With DFT-HSE06, we obtain for Rb2CsIrCl6 (space group I4/m) (remark: doubtful) an effective mass of electrons of 0.90 mₑ.

With MS0, we obtain for tetragonal Na$_2$ZnSiTe$_4$ (space group I-4) an effective mass of electrons of 1.58 mₑ.